BaRe2O6 (space group Pbam, orthorhombic) / r²SCAN / polarization contrast in reflectance at 633 nm: 54 points
C17H50Br (space group P1, triclinic) / r²SCAN / polarization contrast in reflectance at 633 nm: 59 points